Simulation summary

HSE06 hybrid DFT run on monoclinic Cs3F6La [C2/m, no. 12] finished: calculated band gap = 7.70 eV
r2SCAN meta-GGA run on tetragonal AlCu2Ni6 [P4_2/mnm, no. 136] finished: nearest neighbours (Ni–Ni) = 2.43 Å, nearest neighbours (Ni–Cu) = 2.46 Å, nearest neighbours (Ni–Al) = 2.48 Å
r2SCAN+rVV10 run on monoclinic AsCdI3Zn2 [Pm, no. 6] finished: mean Bader basin volume (Cd) = 23.1 Å³, mean Bader basin volume (Zn) = 16.7 Å³, mean Bader basin volume (As) = 31.3 Å³, mean Bader basin volume (I) = 46.2 Å³
r2SCAN+rVV10 run on tetragonal CsHS [I4/m, no. 87] finished: electron effective mass = 0.61 electron masses
r2SCAN meta-GGA run on tetragonal CaGa2Pt2 [I4/mmm, no. 139] finished: states at the Fermi level per eV per atom of its element (Ca 3d) = 0.30, states at the Fermi level per eV per atom of its element (Pt 5d) = 0.21, states at the Fermi level per eV per atom of its element (Ga 4s) = 0.040, states at the Fermi level per eV per atom of its element (Ga 4p) = 0.33
r2SCAN+U run on Ag2NiF4 [Pbam] finished: mean Bader basin volume (Ag) = 17.5 Å³, mean Bader basin volume (Ni) = 8.7 Å³, mean Bader basin volume (F) = 11.6 Å³
r2SCAN meta-GGA run on cubic Al4Sn3Sr11 [Fm-3m, no. 225] finished: nearest neighbours (Al–Al) = 2.71 Å, nearest neighbours (Sr–Al) = 3.47 Å, nearest neighbours (Sr–Sn) = 3.52 Å, nearest neighbours (Sr–Sr) = 3.88 Å
r2SCAN+U run on K3Ni2PaO6 [C2/m] finished: magnetic moment = 0.33 μB per atom
r2SCAN meta-GGA run on SrPd12B6 [R-3m] finished: states at the Fermi level per eV per atom of its element (Sr 4d) = 0.16, states at the Fermi level per eV per atom of its element (Pd 4d) = 0.25, states at the Fermi level per eV per atom of its element (B 2p) = 0.37
r2SCAN+U run on MnCmO4 [I41/amd] finished: mean Bader basin volume (Mn) = 7.8 Å³, mean Bader basin volume (Cm) = 16.1 Å³, mean Bader basin volume (O) = 14.9 Å³
r2SCAN meta-GGA run on rhombohedral As2CaZr [R-3m, no. 166] finished: permittivity at 633 nm (ε1) = 0.36, permittivity at 633 nm (ε2) = 15
r2SCAN meta-GGA run on Ti2CN [P4/mmm] (remark: metallic, and in good metals electrons carry most of the heat) finished: electronic thermal conductivity by Wiedemann Franz at 300 K = 48 W/(m K), bulk over shear modulus = 1.32, longitudinal sound speed = 10.5 km/s, transverse sound speed = 6.43 km/s, mean sound speed = 7.10 km/s, Debye temperature = 989 K, minimum lattice thermal conductivity = 2.8 W/(m K)
r2SCAN meta-GGA run on trigonal AsMgO6Sb [P-31c, no. 163] finished: field gradient Vzz (Mg) = -0.088 ×10²¹ V/m², field gradient's asymmetry (Mg) = 0.00, quadrupole coupling size (Mg) = 0.426 MHz, highest NQR line (Mg) = 0.128 MHz, field gradient Vzz (Sb) = 6.80 ×10²¹ V/m², field gradient's asymmetry (Sb) = 0.00
r2SCAN+rVV10 run on tetragonal Ba2CaPt4Sb3 [P-4m2, no. 115] finished: reflectance (450 nm) = 37 %, reflectance (550 nm) = 43 %, reflectance (633 nm) = 53 %, reflectance (650 nm) = 53 %
r2SCAN meta-GGA run on tetragonal Al4Pt3RhY2 [P-4m2, no. 115] finished: absorption of a small sphere in water (400 to 700 nm) = 24 μm²/μm³, absorption of a small sphere in water (700 to 1350 nm) = 5.7 μm²/μm³
r2SCAN meta-GGA run on tetragonal Pd9PtTi2 [P4/mmm, no. 123] finished: wavelength (dip in reflectance) = 450 nm, reflectance (dip in reflectance) = 63 %